Compound; Symmetry; Case; Theory; Remark; Formation energy [eV]
FeCaBa₂O₆; Fm3̄m; V_Ba×, pure-element reservoirs, 30-atom supercell; PBEsol; -; 8.71
In₅NP₄; Cm; Inᵢ×, pure-element reservoirs, 30-atom supercell; PBEsol; doubtful: a reported test of magnetic order or of stability may not show what is said of it; 0.57
NbTa₅C₆; P3̄m1; V_C× (site 2 of 3), pure-element reservoirs, 48-atom supercell; r²SCAN-L; doubtful: it includes the strain energy of another functional's geometry; 0.81
Al3BN2P2; P3m1; neutral O interstitial, 32-atom cell, from the pure elements; MACE-MPA-0 (machine-learned potential); -; -2.15
BiGaZn; F4̄3m; Hᵢ×, pure-element reservoirs, 24-atom supercell; LDA; doubtful: it includes the strain energy of another functional's geometry; 0.43
Ga₂In₄P₃As₃; P4̄m2; In_As× (next to 4 Ga), pure-element reservoirs, 24-atom supercell; PET-OMat-S (machine-learned potential); -; 2.14
magnesium indium selenide; Fd3̄m; Seᵢ×, pure-element reservoirs, 28-atom supercell; MACE-MPA-0 (machine-learned potential); -; 1.14
CoIrScB₂; I4̄m2; V_Ir×, pure-element reservoirs, 25-atom supercell; PBEsol; -; 3.42
Pb₆S₂SeTe₃; C2/m; Pb_S×, pure-element reservoirs, 36-atom supercell; PBEsol; doubtful; 2.23
CuI3; P-1; neutral I vacancy (site 1 of 3), 32-atom cell, Cu-rich; PBEsol; -; 0.37
TiZr₂N; Immm; Hᵢ×, pure-element reservoirs, 36-atom supercell; HSE06; doubtful: it includes the strain energy of another functional's geometry; -0.73
SrAg6As2; P4/mmm; neutral Sr-on-Ag antisite (site 3 of 3), 36-atom cell, from the pure elements; PBEsol; -; -0.34
Al₃Ga₃PAs₅; Pmm2; P_Al× (site 1 of 2), pure-element reservoirs, 24-atom supercell; r2SCAN; -; 3.17
Mo₂SSe₂Te; R3m; Mo_Te×, pure-element reservoirs, 24-atom supercell; MACE-MPA-0 (machine-learned potential); doubtful: it includes the strain energy of another functional's geometry; 2.73
Zn₃HgS₃Te; R3m; V_S× (site 3 of 3), pure-element reservoirs, 32-atom supercell; LDA; doubtful: it includes the strain energy of another functional's geometry; 5.28
Bi₂Ba₄O; P2₁/m; Cuᵢ×, pure-element reservoirs, 28-atom supercell; r2SCAN; doubtful; 1.43